Computed values

Task: estimate the PBEsol result for a (11-20) slab of Ga2Mo3TiC2 in P3m1 (6.1-Å-thick slab).
Answer: surface energy 2.7 J/m2

Q: What does MS-PBEl give for a (10-10) slab of RuBe2 in P63/mmc (3.7-Å-thick slab) (remark: doubtful: it includes the strain energy of another functional's geometry)?
A: The surface energy is 3.1 J/m2.

Q: What does PBEsol give for the (100) surface of CaRuNiGa2 in I-4m2 (6.2 Å film)?
A: The surface energy is 1.6 J/m2.

Q: What does SevenNet-0 (machine-learned potential) give for the (10-10) surface of RuCo3 in P-3m1 (6.7 Å film)?
A: The surface energy is 2.3 J/m2.

Q: What does r2SCAN+D4+SOC give for the (010) surface of InGa2P2Sb in Cm (4.1 Å film) (remark: doubtful: it includes the strain energy of another functional's geometry)?
A: The surface energy is 0.6 J/m2.

Task: estimate the HSE06 result for a (11-20) slab of Ga4BAs4Sb in R3m (3.9-Å-thick slab) (remark: doubtful: it includes the strain energy of another functional's geometry).
Answer: surface energy 0.3 J/m2

Task: estimate the PBEsol result for a (010) slab of RbSb in P21/c (7.2-Å-thick slab).
Answer: surface energy 0.3 J/m2

Task: estimate the r2SCAN+D3(BJ)-ATM result for the (010) surface of Y3Sc2InN6 in Cmmm (21.3 Å film).
Answer: surface energy 1.3 J/m2

Task: estimate the HSE06 result for a (001) slab of TaMgCaN3 in P21/m (7.7-Å-thick slab).
Answer: surface energy 1.8 J/m2

Task: estimate the HISS result for a (100) slab of AgRaLiAs2 in I-4m2 (6.9-Å-thick slab) (remark: doubtful: it includes the strain energy of another functional's geometry).
Answer: surface energy 0.7 J/m2

Q: What does r2SCAN+rVV10 give for a (110) slab of Ir2WTi3 in P4/mmm (8.8-Å-thick slab)?
A: The surface energy is 2.7 J/m2.

Task: estimate the LDA result for a (11-20) slab of NbAlCN in P3m1 (6.4-Å-thick slab) (remark: doubtful: it includes the strain energy of another functional's geometry).
Answer: surface energy 1.9 J/m2